Simulation summary

Sr-La-Ag-Zn compound SrLaAgZn (space group Cm) by MS-B86bl (remark: doubtful: it includes the strain energy of another functional's geometry) -> energy relative to the Amm2 order -1.946 meV/atom